DFT results

Q: What does r2SCAN+rVV10 give for antipolar orthorhombic (Pbca) ZrO2 with Sc on 12.5% of the cation sites and Mo on 6.25% of the cation sites (stress-free, one quasi-random Zr26Sc4Mo2O64 cell)?
A: The mean Bader charge of Sc is 2.14 e, the mean Bader charge of Zr is 2.69 e, the mean Bader charge of Mo is 2.84 e and the mean Bader charge of O is -1.31 e.